When Co on Ga's site in wurtzite GaN (space group P63mc) (charge +1, spin 5/2, about C3v symmetry, nucleus: Ga with 4 N at 1.94 to 1.96 Å, 5.2 Å from the atom with the most spin) is calculated with PBEsol on HSE06 geometries (remark: the isotropic part lacks core polarization), the ⁶⁹Ga isotropic hyperfine coupling is -1.47 MHz and the ⁶⁹Ga anisotropic hyperfine parameter b (A∥ = a + 2b) is 0.02 MHz.
When Ga on As's site next to Ga on As's site in zinc-blende GaAs (space group F-43m) (charge -1, spin 1/2, about C1 symmetry, nucleus: Ga with 3 As at 2.45 Å and 1 Ga at 2.55 Å, 2.55 Å from the atom with the most spin) is calculated with DD-PBE0 on HSE06 geometries (remark: sensitive to the k-mesh; the isotropic part lacks core polarization), the ⁶⁹Ga isotropic hyperfine coupling is 222 MHz and the ⁶⁹Ga anisotropic hyperfine parameter b (A∥ = a + 2b) is 47.9 MHz.
When the Zn_Ga–Hᵢ complex in beta-Ga₂O₃ (charge +1, spin 1/2, on the Ga site with 4 O at a mean 1.84 Å, about C1 symmetry, nucleus: Ga with 6 O at 1.92 to 2.06 Å, 2.04 Å from the atom with the most spin) is calculated with HSE (remark: the isotropic part lacks core polarization), the ⁶⁹Ga isotropic hyperfine coupling is -46.4 MHz and the ⁶⁹Ga anisotropic hyperfine parameter b (A∥ = a + 2b) is -0.18 MHz.
When the Ga_Al–V_Al complex in α-Al₂O₃ (space group R3̄c) (charge -1, spin 1, about C1 symmetry, nucleus: Ga with 6 O at 1.81 to 2.19 Å, part of the defect, 6.56 Å from the atom with the most spin) is calculated with PBEsol on HSE06 geometries (remark: the isotropic part lacks core polarization), the ⁶⁹Ga isotropic hyperfine coupling is -4.57 MHz and the ⁶⁹Ga anisotropic hyperfine parameter b (A∥ = a + 2b) is 0.48 MHz.